Task: estimate the PBE result for PtNi3Ge2Si2 in Pm (-0.5% biaxial strain in the (001) plane).
Answer: volume 13.7 Å³/atom

Task: estimate the PBE result for MgSc2O4 in Fd-3m.
Answer: volume 12.3 Å³/atom